According to WC, C2SiGe5 (Pm) has a density of states within about 0.4 eV of the Fermi level of 0.073 states/eV per atom. At the PET-OMat-S (machine-learned potential) level, La3Si2C2 (I4/mmm, no. 139) shows a volume of 21.6 Å³ per atom. At the optPBE-vdW level, the (10-11) surface of D019 Fe3Ge (P63/mmc) (12.0 Å film) shows a work function of 4.49 eV. According to mBEEF, a RhPtNi2(110) slab (P4mm, no. 99) (d_slab = 7.5 Å) has a density of states within about 0.2 eV of the Fermi level of 1.098 states/eV per atom, a spin polarisation near the Fermi level of -38.85 % and a largest spin moment on one atom of 1.027 μB. At the HSE03 level, a (11-20) thin film of LiSn3BiTe5 (~9 Å thick, indexed on the ordered crystal's axes, outermost Sn replaced by Pb) shows an electron affinity of 3.75 eV. At the SevenNet-0 (machine-learned potential) level, Cd4ZnS5 (I-4) shows an elastic constant C44 of 25.30 GPa and a Poisson's ratio (Hill average) of 0.361. At the GGA-PBEsol level, Pb2SSe (Pm) shows a lattice constant a of 6.020 Å, a lattice constant b of 6.019 Å and a lattice constant c of 9.473 Å. At the mBEEF level, Pb substituting for Sb in half-Heusler LuPtSb (F-43m) (1 in 8) shows a substitution energy of 0.97 eV. At the LAK level, a neutral interstitial N atom (N_i) in RuPdSi4 (R-3m, no. 166) (24-atom supercell) shows a density of states within about 0.4 eV of the Fermi level of 0.250 states/eV per atom. According to GGA-PBEsol, a HfPd2Si2(100) slab (I4/mmm, no. 139) (d_slab = 3.9 Å) has a density of states within about 0.2 eV of the Fermi level of 0.455 states/eV per atom. According to HSE06+D3(BJ), platinum ditelluride (PtTe2) (C2/m, no. 12) has a density of states within about 0.4 eV of the Fermi level of 0.236 states/eV per atom. According to SevenNet-0 (machine-learned potential), Fe4Cu2Al3Ga3 (I4/mmm, no. 139) (remark: doubtful: it relaxed to a cell whose proportions differ from the given one's by over 8%) has an elastic Debye temperature of 317.1 K. At the SevenNet-0 (machine-learned potential) level, Mn4Rh8Al3Si (Pm-3m) shows a transverse speed of sound in a polycrystal of 2.182 km/s and an elastic Debye temperature of 307.4 K. At the HSE level, a BNbO4(110) slab (F-43m, no. 216) (d_slab = 5.4 Å) shows a surface energy of 2.19 J/m². According to MACE-MPA-0 (machine-learned potential), Hf4AuGaN2 (P-6m2, no. 187) has a formation energy of -1.13 eV per atom. According to r²SCAN, a substitutional I impurity at the Br site (I_Br) (site 2 of 2) in Pb4AsSbBr2 (P2/m, no. 10) (1/8 substitution) has a lattice constant a of 7.769 Å, a lattice constant b of 4.486 Å, a lattice constant c of 7.982 Å, a mean distance from the doped site to its 6 nearest neighbours of 3.381 Å and a change in volume per atom of 1.098 %. At the GGA-PBEsol level, a neutral V vacancy (site 3 of 3) in TaV5C6 (C2/m) (36-atom cell, from the pure elements) shows a formation energy of 4.98 eV. According to LDA, a neutral Ga-on-Al antisite (site 3 of 3) in GaAl5As6 (Pmm2) (24-atom cell) has a calculated widest gap near the Fermi level of 1.310 eV and a calculated gap between filled and empty levels of 1.310 eV. According to BEEF-vdW, Fe2TlS2 (I4/mmm, no. 139) (remark: doubtful: it includes the strain energy of another functional's geometry) has a formation energy of -0.36 eV per atom. At the GGA-PBEsol level, a substitutional Sn impurity at the Al site (Sn_Al) (site 4 of 6) in GaAl3As4 (R3m, no. 160) (1/18 substitution) shows a substitution energy of 1.66 eV. At the HSE06+D3 level, a sheet of VTe2H (R3m) (2 layers) shows a height between the outermost atoms of 10.94 Å and a mean spacing of the layers of 7.267 Å. At the rVV10 level, a 2D form of hafnium disulphide (HfS2) (R-3m, no. 166) (3-layer-thick film) shows a mean electron effective mass of 0.43 electron masses. According to MACE-MPA-0 (machine-learned potential), Ru4Co7Ni (P3m1, no. 156) has a bulk modulus of 217 GPa. At the PET-MAD-S 1.6+D3(BJ) (machine-learned potential) level, a substitutional In impurity at the Al site (In_Al) (site 1 of 3) in MgAl6HfN8 (C2/m, no. 12) (1/12 substitution) shows a substitution energy of 4.37 eV. At the PBEsol+SOC level, a MnCoPt2Ni2(001) slab (P2/m, no. 10) (d_slab = 19.0 Å) shows a work function of 5.12 eV. At the HSE level, a substitutional Pd impurity at the Pt site (Pd_Pt) (next to 8 Pt and 4 Y) in YCrPt6 (P4/mmm, no. 123) (1/24 substitution) (remark: doubtful: the cells may be in different spin or electronic states, so their differences needn't come from the stated change) shows a substitution energy of -0.59 eV. At the GGA-PBEsol level, a (10-10) thin film of Y3PtIn3Sn2 (~13 Å thick, indexed on the ordered crystal's axes, outermost Sn replaced by Pb) shows a mean distance to the nearest neighbour of 2.883 Å, a height between the outermost atoms of 11.38 Å and a distance from a replaced site to the nearest atom of the rest of the film of 3.043 Å. According to HISS, BaPbSr2Hf2S8 (Amm2, no. 38) (remark: doubtful) has a mean electron effective mass of 0.28 electron masses. At the mBJ level, a neutral H vacancy (site 1 of 3) in SrMg2H6 (P4/mmm) (72-atom cell) shows a net spin moment of the cell of 1 μB and a largest spin moment on one atom of 0.028 μB. At the PET-OMat-S+D3(BJ) (machine-learned potential) level, a substitutional Au impurity at the Zn site (Au_Zn) in ZnBF5 (C2/c, no. 15) (1/4 substitution) shows a substitution energy of 4.79 eV. At the OFR2 level, a neutral Sr-on-In antisite (6-fold site) in SrIn5 (F-43m) (24-atom cell, In-rich) (remark: doubtful: it includes the strain energy of another functional's geometry) shows a formation energy of 0.73 eV. According to r²SCAN+D3(BJ)-ATM+SOC, Ti3TaGe2Si6 (C222, no. 21) has a density of states within about 0.4 eV of the Fermi level of 0.264 states/eV per atom.